Calculated properties

Task: estimate the r²SCAN+rVV10 result for Ga2S5 [C2/m].
Answer: density ρ 3.34 g cm⁻³, E_hull (compound itself excluded from the hull) 150 meV/atom and cohesive energy 3.50 eV per atom